CdAlAsSe (R3m), Dy substituting for Cd, defect formation energy minimized over growth conditions | r2SCAN+rVV10 with HSE06 band edges | formation energy with Fermi level in mid gap: 1.41 eV